Computed values

| Compound | System | Theory | ⁶⁹Ga quadrupolar coupling constant C_Q [MHz] | EFG asymmetry parameter η | Atomic spin population (Voronoi partitioning) [electrons] | Integrated p spin density inside the atomic PAW sphere [electrons] | d contribution to the site's PAW-sphere spin magnetisation [electrons] |
|---|---|---|---|---|---|---|---|
| Ga1 N1 | B–Be defect pair (B_Ga–Be_Ga), charge 0, spin 1/2, about Cs symmetry, nucleus: Ga with 4 N at 1.94 to 1.98 Å, 4.02 Å from the atom with the most spin, mean of 2 alike | DFT-HSE06 | -8.50 | 0.39 | 0.004 | 0.003 | 0.001 |